DFT results

trigonal Hf3Ti2Se9Te (P3m1, #156), Nb replacing Hf (Nb_Hf) (site 1 of 3), 1/9 substitution
functional: r²SCAN
remark: doubtful: it includes the strain energy of another functional's geometry
substitutional energy: 2.16 eV

La3MnAlS7 (P63), Lu substituting for La, 1 in 6
functional: PET-OMat-S (machine-learned potential)
remark: not the ground state
substitutional energy: 0.82 eV

monoclinic SrLaIr (P21/m, #11), Pt replacing Ir (Pt_Ir), 1/8 substitution
functional: r²SCAN
unit-cell edge length a: 5.620 angstrom
cell length b: 4.652 angstrom
c-axis lattice parameter: 7.706 angstrom
average bond length at the dopant site (7 nearest neighbors): 3.088 angstrom
relative change in mean atomic volume: 0.938 %

trigonal ZrMoS2Te2 (P3m1, #156), neutral Zr vacancy (V_Zr), 24 atoms per supercell, pure elements as reference
functional: r2SCAN+rVV10
energy of formation: 4.07 eV

orthorhombic Co6CuAg (Pmm2, #25)
functional: r²SCAN
mean separation ⟨d⟩ between copper and its 12 closest neighbors: 2.523 angstrom

tetragonal Ni5Cu4 (I4/mmm, #139), (001) surface, 7.0 Å thick layer
functional: GGA-PBEsol
N(E) within ~0.2 eV of EF: 1.250 states/eV per atom
near-EF spin polarization: -64.53 %
highest spin magnetic moment among all atomic sites: 0.594 Bohr magnetons

Ti2Pd9Ge (P4/mmm), neutral Ge vacancy, 48-atom cell
functional: r2SCAN+D3(BJ)
N(E) within ~0.4 eV of EF: 0.424 states/eV per atom

orthorhombic Ca2MgPd2 (Immm, #71)
functional: SCAN+rVV10
N(E) within ~0.2 eV of EF: 0.402 states/eV per atom

cubic HfRhCuAl (F-43m, #216)
functional: GGA-PBEsol
B0: 173 GPa

orthorhombic Cs2AgAuCl5F (Fmm2, #42)
functional: SevenNet-l3i5+D3(BJ) (machine-learned potential)
V/N: 28.2 Å^3/atom

monoclinic Zr2In (C2/m, #12)
functional: r²SCAN
enthalpy of formation: -0.31 eV per atom

trigonal Ba3Hf2MoO9 (P-3m1, #164), neutral Ba vacancy (V_Ba) (site 2 of 2), 30 atoms per supercell, pure elements as reference
functional: BLYP
remark: doubtful: it includes the strain energy of another functional's geometry
energy of formation: 3.70 eV

trigonal Hf2Pd3In (P-3m1, #164), Al replacing In (Al_In), 1/6 substitution
functional: GGA-PBEsol
N(E) within ~0.4 eV of EF: 0.643 states/eV per atom

AgAlO2, film with its surfaces parallel to the (100) planes, ~11 Å thick, outermost Ag replaced by Au
functional: HSE
electron affinity χ: 3.83 eV

V2O5 (P21/c), sheet, 2 layers
functional: HSE06+D3(BJ)
average electron effective mass: 0.96 m0

orthorhombic TaNbMoP3 (Amm2, #38)
functional: OFR2
remark: doubtful: it includes the strain energy of another functional's geometry
enthalpy of formation: -0.89 eV per atom